When an N atom (in a molecule with no bond to the surface; bonded to 2 N; accepting an H bond from O) of intact adsorbed benzotriazole on hydroxylated alpha-phase Al2O3 (0001) with 15.3 × 10¹⁴ bridging OH groups per cm² (coverage 0.73 × 10¹⁴ cm⁻²) is calculated with r2SCAN+rVV10, the smallest bond length d(N–N) is 1.29 Å, the longest N–N bond is 1.35 Å, the r(H···A) as hydrogen-bond acceptor from O–H is 2.07 Å and the perpendicular height above the outermost heavy atom of the adsorbate-free substrate is 2.5 Å.